Computed values

| Compound | Symmetry | System | Method | Result |
|---|---|---|---|---|
| InAgRb2Cl6 double perovskite | - | fixed Cs2AgInCl6 cell | DFT-PBEsol | calculated direct band gap 0.787 eV |
| AlInO$_3$ | I4/mcm, #140 | - | LAK | electron band mass 0.26 m_0 |
| TiZrBa$_2$O$_6$ | P4/mmm, #123 | +2.4% [100] uniaxial strain | DFT (LDA) | volume per atom 14 Å3/atom |
| HfZr2TiN4 | Imm2 | +1.5% biaxial strain in the (001) plane | DFT-PBE | volume per atom 12 Å3/atom |
| hexagonal Gd2O3 | P-3m1 | -0.5% biaxial strain in the (0001) plane | DFT-PBEsol | out-of-plane strain normal to (0001) 0.560 % |
| AlGaO$_3$ | Cm, #8 | +1.5% biaxial strain parallel to (001) | DFT-PBEsol | volume per atom 10 Å3/atom |
| VTiCN | R3m, #160 | - | DFT-PBEsol | average DOS within approximately ±0.2 eV of the Fermi level 0.411 states/eV per atom; ⟨v$_F$⟩ 4.368 10⁵ m/s |
| CrZrN$_2$ | P4/mmm, #123 | - | PET-OMat-S (machine-learned potential) | lowest optical-branch frequency at the BZ center (negative for an imaginary mode) 130.4 cm⁻¹ |